Calculated properties

When a (100) slab of Ti₃Co in Imm2, #44 (d_slab = 7.1 Å) is calculated with hybrid DFT (HSE06), the work function is 3.61 eV. When a two-dimensional structure of TiP₂O₆F₂ in P-3m1, #164 (1 monolayer) is calculated with rVV10, the mean electron effective mass is 0.99 m_e. When a (001) slab of V₂PtNi₈ in C2/m, #12 (d_slab = 10.8 Å) is calculated with SevenNet-l3i5 (machine-learned potential), the surface energy is 2.71 J/m2. When the (11-20) surface of CdInSbSe in R3m (9.0 Å film) is calculated with DFT (PBEsol), the calculated smallest direct gap is 1.085 eV. We ran HSE03+SOC on ordered InSe₀.₅S₀.₅ in P2/m, #10 and found that its calculated band gap is 1.02 eV. We ran DFT (r2SCAN) on a neutral P vacancy defect (VP) in Ga₆P₂As₃Sb in Pmm2, #25 (24-atom host supercell) (remark: doubtful) and found that its net spin moment of the cell is 0.111 μB and its largest spin moment on one atom is 0.012 μB. We ran hybrid DFT (HSE06) on a (11-20) slab of Sr₂Ag₂PBi in P3m1, #156 (d_slab = 4.6 Å) and found that its electron affinity is 2.43 eV. We ran r²SCAN+D3(BJ) on neutral vanadium on the Mo site (site 2 of 3) in Mo₃VS₅Se₃ in P3m1, #156 (36-atom host supercell) and found that its mean outward shift of the defect site's first shell of neighbours is -0.055 Å and its largest shift of a host atom is 0.067 Å. When a neutral W vacancy defect (VW) (site 2 of 6) in ordered Hf₀.₅Ti₀.₅W₇ in Cmmm, #65 (32 atoms per supercell, pure elements as reference) is calculated with hybrid DFT (HSE06) (remark: doubtful: it includes the strain energy of another functional's geometry), the formation energy is 4.87 eV. We ran r²SCAN+rVV10 on a neutral Ti vacancy defect (VTi) (site 1 of 2) in Zr₂Ti₂CrN₅ in I4mm, #107 (50-atom host supercell) (remark: not the ground state) and found that its density of states within about 0.4 eV of the Fermi level is 0.317 states/eV per atom, its spin polarisation near the Fermi level is 1.59 % and its largest spin moment on one atom is 2.579 μB. When Zn substituting for Al in CaMgPt2Al2 in P-3m1 (1 in 12) is calculated with WC (remark: doubtful: it includes the strain energy of another functional's geometry), the substitution energy is 0.60 eV. We ran DFT (PBEsol) on HfCoAl₂ in P4/mmm, #123 and found that its density of states within about 0.4 eV of the Fermi level is 0.654 states/eV per atom, its spin polarisation near the Fermi level is -1.34 % and its largest spin moment on one atom is 0.291 μB.